formula  symmetry  method  result
InGe6Te8  R-3  r²SCAN+rVV10  elastic tensor component C11 56.8 GPa; elastic tensor component C12 22.2 GPa; elastic tensor component C13 17.8 GPa; elastic tensor component C33 20.1 GPa; elastic tensor component C44 7.1 GPa; elastic tensor component C14 4.6 GPa
barite-type RaSO4  -  r2SCAN  average Bader charge of Ra 1.76 e; average Bader charge of S 4.06 e; average Bader charge of O -1.46 e